- Y at the Cu/β-Si₃N₄ coincidence phase boundary, (111) plane of Cu against (0001) plane of β-Si₃N₄, 1 solute per 0.50 nm², 9:1 surface unit cell match, twist angle 0°, Si₃N₄ strain -0.3% and -0.3%: r2SCAN (remark: this method missed its lab check; an idealized interface, with no sites tried inside the Si3N4; may not be fully relaxed; the conductor would break within itself first; the fracture surfaces are metastable) Rice-Wang change in work of separation per solute atom, solute on the Cu fracture surface (negative if embrittling) -0.22 eV, change in the Griffith work of interfacial separation due to the solute (solute on the Cu fracture surface) -0.07 J/m²
- AlH₃F + RuF₄ → RuHF₄ + AlH₂F reaction with all species adsorbed on Al/Ru-terminated RuAl(110): RPBE//rev-vdW-DF2 (remark: the path may rise further; only an estimate, as no saddle converged; further bonds break past the saddle) E_act vs. separately adsorbed reactants 0.17 eV
- the aqueous cleavage of the Ge-O bond of Ge(GeH3)(OH)2-OGeH3 (a cluster model of germanium's native oxide) by H3PO4, 3 further explicit waters, etchant at 1 mol/L, associative path: ωB97M-V/C-PCM//B3LYP-D4 (remark: this method missed its lab check) largest free energy barrier at 25 °C measured from the reactants or any preceding minimum 58.5 kJ mol⁻¹, log10 of the per-bond transition state theory rate in s⁻¹ at 25 °C in 1 M etchant 2.5
- regular O atom near the interface of SiO2 on the polar faces of 4H-SiC, 0.9 Å into the amorphous SiO2 from interface 1, the Si face, (0001), of 4H-SiC against SiO2, total charge +1, reaction: H in a bond of the channel → H on the interface's O: HSE06 + transition-state theory with a kT/h prefactor (remark: one path at one site in one model; the reactants have a lower arrangement; not checked against measurements) lg(kf/s⁻¹), ZPE-corrected, at 125 °C 8.8, lg(kf/s⁻¹), ZPE-corrected, at 400 °C 10.7
- Si3Ge (P-4m2) with Te on 3.12% of the Ge sites (3.8×10²⁰ cm⁻³), ordered alloy, periodic array of neutral dopants, at the undoped r2SCAN lattice, no spin-orbit coupling: HSE06 on r2SCAN geometries (remark: not checked against measurements) host-core-aligned shift of the valence band maximum (VBM) with doping -0.039 eV, Bloch spectral weight of the VB edge 99 %, percentage contribution of tellurium to the valence band maximum (VBM) 1.1 %, EC(doped) − EC(undoped) with the host cores aligned -0.321 eV, Bloch character retained by the conduction band edge 68 %, percentage contribution of tellurium to the conduction band minimum (CBM) 11 %
- octafluorocyclobutane adsorbed on fluorinated bixbyite Y2O3(111), with 3.1 bridging F per nm², molecularly adsorbed at 0.52 per nm²: HSE06-D3//r2SCAN+rVV10 (remark: not checked against measurements) E_ads (negative for stable adsorption) -0.53 eV
- amorphous gallium-zinc oxide (5:1 Ga:Zn), O atom (bonded to 3 Ga and 1 Zn; to 3 Ga without the defect; 3.50 Å from the defect) at an O vacancy holding one H (charge +1; as H on metal; the missing O was bonded to 3 Ga; nearest metals Ga at 1.6 Å, Ga at 2.0 Å, Ga at 3.0 Å, Ga at 3.1 Å and Zn at 3.3 Å): r2SCAN (remark: not checked against measurements; a learned potential made the glass; includes a lasting rearrangement of the glass; without the cell's charged background, about 0.2 eV higher per unit of positive charge; with the core hole its sign may differ) initial-state O 1s binding energy relative to the average for oxygen in the defect-free film 0.46 eV, defect-induced initial-state shift in the O 1s binding energy of the same atom 0.23 eV
- α-Al2O3 in R-3c, C on O's site next to Ge on Al's site, in its lowest form at each charge: r2SCAN (remark: not checked against measurements) defect relaxation volume for q = 0 7.0 Å3
- gas-phase dissociative ionization e⁻ + In(NMe2)2 → In(NMe2) + NMe2⁺ (rearranged) + 2 e⁻: PBE0-D3(BJ)//ωB97X-D3(BJ) (remark: not checked against measurements) thermochemical threshold Eth(0 K) 6.48 eV
- TaP (tantalum phosphide) in I4₁md, suspended (001)-oriented film, 0.57 nm in thickness,, 4 atomic layers thick, inequivalent surfaces, Ta-terminated top covered by an ordered oxygen overlayer at 9 atoms nm⁻²: r2SCAN O height above the topmost atom of the film 1.06 Å, closest contact distance from adsorbed oxygen to any tantalum atom 1.97 Å
- HfCl₄ + GeH₃ → HfCl₃ + GeH₃Cl (abstraction, gas phase): transition-state theory with Eckart tunneling on CCSD(T)//ωB97X-D3(BJ) (remark: not checked against measurements; a lower saddle may exist; strong spin-orbit coupling is left out; its basis overbinds saddles with such heavy atoms, so the barrier is probably too low) base-10 logarithm of the limiting high-pressure rate constant k∞ in cm³ molecule⁻¹ s⁻¹ at 100 °C -23.4, base-10 logarithm of the limiting high-pressure rate constant k∞ in cm³ molecule⁻¹ s⁻¹ at 200 °C -21.3, base-10 logarithm of the limiting high-pressure rate constant k∞ in cm³ molecule⁻¹ s⁻¹ at 300 °C -19.8, base-10 logarithm of the limiting high-pressure rate constant k∞ in cm³ molecule⁻¹ s⁻¹ at 400 °C -18.8
- amorphous indium-zinc oxide (1:3 In:Zn), O atom (bonded to 4 Zn at 1.93 to 2.04 Å), sample 5, generated by quenching, no defect introduced: LAK on r2SCAN geometries (remark: such values missed their lab check; a learned potential made the glass) ¹⁷O quadrupolar coupling constant C_Q -1.71 MHz
- AbC BaC-stacked PtSSe on ZrS₂, with PtSSe ordered Se-Pt-S from the bottom, stacking notation starts at the bottom, capitals mark anions, common in-plane lattice imposed on the layers: optB86b-vdW (remark: not checked against measurements) calculated energy gap 0.25 eV
- Al(CH3)2Cp adsorbed on Al-terminated D023-ZrAl3(110): detailed balance with unit sticking on r2SCAN+rVV10//rev-vdW-DF2 (remark: the same calculation in rev-vdW-DF2 missed its lab check on binding energies; some starts fell apart, so it may be short-lived) log10 of the rate constant for desorption in s⁻¹ at 200 °C 2.7, log10 of the rate constant for desorption in s⁻¹ at 300 °C 5.5, log10 of the rate constant for desorption in s⁻¹ at 400 °C 7.4
- Ni in Fm-3m, step along [011] on the (100) surface, unreconstructed, one layer high: PBEsol (remark: the same calculation in r2SCAN+rVV10 missed its lab check) E_step per unit length (extrapolated to L → ∞ from terrace widths L = 3.7–13.5 Å) 84.7 meV/Å
- a-InGaZnO (In:Ga:Zn = 1:4:1), O atom (bonded to 2 Ga and 1 Zn at 1.81 to 2.01 Å), sample 3, generated by quenching, no defect introduced: LAK on r2SCAN geometries (remark: such values missed their lab check; a learned potential made the glass) ¹⁷O quadrupolar coupling constant C_Q 4.63 MHz
- the aqueous equilibrium [Au(C3H4N2)(H2O)3]³⁺ ⇌ [Au(C3H4N2)(OH)(H2O)2]²⁺ + H⁺, ligand, in any protonation state: pyrazole: DLPNO-CCSD(T)/CBS//B3LYP-D4 plus ωB97M-V/SMD solvation with no outer waters and a literature proton hydration energy (remark: the same calculation in ωB97M-V/SMD missed its lab check; the method's mean absolute error on like measurements is 4.4 log units) acid dissociation constant (pKa) at 25 °C -18.1
- gas-phase reaction SnCl₄ + HBr → SnBrCl₃ + HCl: r2SCAN-D4//ωB97X-D3(BJ) (remark: the same calculation in ωB97M-V missed its lab check on activation energies) enthalpy of the singlet transition state relative to the separated reactants at 298 K 46.5 kJ mol⁻¹
- a-InGaZnO (In:Ga:Zn = 2:3:1), O atom (bonded to 4 In; 2.95 Å from the defect) at an O vacancy holding two H (charge +2; as one H on metal and a hydroxyl; the missing O was bonded to 1 In and 2 Ga; nearest metals Ga at 1.9 Å, In at 1.9 Å, Ga at 3.1 Å, Ga at 3.2 Å and Ga at 3.6 Å): r2SCAN (remark: not checked against measurements; a learned potential made the glass; includes a lasting rearrangement of the glass; without the cell's charged background, about 0.2 eV higher per unit of positive charge; with the core hole its sign may differ) initial-state O 1s binding energy relative to the average for oxygen in the defect-free film 0.17 eV, defect-induced initial-state shift in the O 1s binding energy of the same atom 0.11 eV
- tetragonal SrTiO3 in I4/mcm, Mo on Ti's site, charge 0, spin 1, about C4h symmetry, nucleus: Mo with 6 O at 1.96 to 2.02 Å, part of the defect and with the most spin: r2SCAN on HSE06 geometries (remark: not checked against measurements; some of the distortion may be the host's own) ⁹⁵Mo quadrupolar coupling constant CQ 2.09 MHz
- Ta(110) (clean surface), ordered monolayer of the sulfonic acid C12H26O3S (R-SO3H → RSO3* + ½ H2, R = dodecyl), surface density 4.35 molecules per nm², 1 in each cell: optB88-vdW on rev-vdW-DF2 geometries (remark: not checked against measurements) monolayer formation energy per molecule from the uncoated substrate and the vapor (negative values favorable) -3.90 eV
- MoOF₄* dissociation to MoF₄* + O* on CO/Mo(110) with 10.7 CO species/nm², lateral cell area: 1.12 nm²: optB88-vdW//rev-vdW-DF2 (remark: the same calculation in rev-vdW-DF2 missed its lab check on clean surfaces' barriers; the barrier may be far too high, as the path may not begin at the reactant's lowest pose; the saddle has no imaginary mode on a rigid slab; any barrier to entering the layer is left out) transition-state energy referenced to the vapor-phase reactant -0.38 eV
- adsorbate-free Cu (111) facet, intact adsorbed SiH2(NMe2)2, adsorbed at an areal density of 1.14/nm²: r2SCAN on r2SCAN+rVV10 geometries electron work function (EWF) with adsorbate 3.47 eV
- amorphous In-Ga oxide (In:Ga = 2:1), O atom (neighbours Ga at 1.88 Å (which has 5 O), Ga at 1.91 Å (5 O), In at 2.20 Å (6 O), In at 2.46 Å (6 O)), defect-free, quenched sample 7, 1 eV broadening, energy scale calibrated to ZnO's measured peak: r2SCAN with half a core hole (remark: not checked against measurements; a learned potential made the glass) O K-edge σ_abs at peak 1 of 3 1.10 Mb, peak absorption cross section at the oxygen K edge (2nd peak out of 3) 0.84 Mb, O K-edge XANES intensity at the top of peak 3 of 3 (as a cross section) 0.80 Mb
- near-interface Ge dangling bond with three Ge back-bonds at GeO₂/Ge(110), d_int = 0.7 Å (in Ge, from interface #2): HSE06 (remark: one site in one model; one charge is only metastable; this method failed its lab check on Si and SiC) thermodynamic transition level ε(+1/0) relative to the Ge valence band maximum -0.23 eV, separation of the Ge conduction-band bottom from the +1/0 charge-state transition level, E_CBM − ε 0.90 eV, E(+1/0) − EV, with EV of amorphous GeO₂ 3.18 eV, energy from the +1/0 transition level up to the amorphous GeO₂ CBM 2.01 eV
- α-cristobalite SiO2(101) with 4.9 single silanols per nm², band of the O-H stretch of hydrogen-bonded OH bonded to Si (the lower in wavenumber of 2 such; one mode per cell) at the reacting site after the step O-HfCl3* + glycol → O-HfCl2(OCH2CH2OH)* + HCl (earlier: HfCl4 binds at O-H and loses Cl as HCl), 1.6 nm² cell: PBEsol (remark: another conformer than in r2SCAN+rVV10; the product may have lower forms) average length of the stretching bonds 1.010 Å
- Si-Si cleavage reaction between F⁻(aq) and the Si(OH)₃-SiH₂SiH₃ cluster model of silicon, 3 added explicit waters, c(etchant) = 1 mol/L, along the associative path: ωB97M-V/C-PCM//B3LYP-D4 (remark: this method missed its lab check; the change with temperature is unreliable) log10 of the per-bond transition state theory rate in s⁻¹ at 80 °C in 1 M etchant 5.5
- (CH₃)₂NNH₂ on the (111) surface of iridium precovered with 7.8 NH species per nm², lateral cell area: 1.03 nm²: rev-vdW-DF2 (remark: the layer has a lower arrangement that the search missed) adsorbate C–N bond length 1.46 Å, d(N–N) in the adsorbate 1.43 Å
- 4H-silicon carbide, Nᵢ–As(Si) center, lowest-energy configuration for each charge state: HSE06 (remark: not checked against measurements) ΔE^f (q = 0, hydrostatic, ΔV/V0 = -1.5%) 261 meV, ΔE^f (q = 0, hydrostatic, ΔV/V0 = +1.5%) -255 meV, formation enthalpy change of the defect in charge state 0 with -2% equibiaxial strain in the (001) plane 857 meV, formation enthalpy change of the defect in charge state 0 with +2% equibiaxial strain in the (001) plane -889 meV, formation enthalpy change of the defect in charge state 0 with uniaxial loading along [100] to -1% strain, preferred orientation 43 meV, formation enthalpy change of the defect in charge state 0 with uniaxial loading along [100] to +1% strain, preferred orientation -248 meV
- monoclinic ZrO2 in P21/c, Ni on Zr's site, charge -2, spin 1, about C1 symmetry, nucleus: Zr with 7 O at 1.97 to 2.33 Å, 3.8 Å from the atom with the most spin: r2SCAN on HSE06 geometries (remark: hardly checked against measurements for such a metal; the isotropic part is numerically unsure by about 3 MHz; the isotropic part lacks core polarization; in a test radical the isotropic part was over 25% off the all-electron value) ⁹¹Zr isotropic hyperfine coupling constant -4.78 MHz
- layered Ruddlesden-Popper perovskite Ca₅Ti₄O₁₃, unstressed polar Cmc2₁ phase, ideal Ruddlesden-Popper axes with a ≤ b: LDA (remark: not checked against measurements) average polar displacement of Ti along a 0.020 Å, mean polar off-centring of titanium along the b axis 0.020 Å, mean Ti polar displacement ⟨uc⟩ 0.000 Å
- W_6 on clean NiAl(110), minimum-energy configuration found, non-reacted with the surface: RPBE (remark: the same calculation in r2SCAN+rVV10 missed its lab check; a larger cell may hold a lower, longer shape) energy released per atom when isolated adatoms aggregate into the cluster (positive if exothermic) 1.91 eV, formation energy per atom with respect to bulk metal 2.01 eV, energy released per atom on forming the adsorbed cluster from free gas-phase atoms (positive if exothermic) 5.64 eV, fragmentation energy into adsorbed clusters of 4 and 2 atoms 2.45 eV, fragmentation energy into adsorbed clusters of 3 and 3 atoms 2.25 eV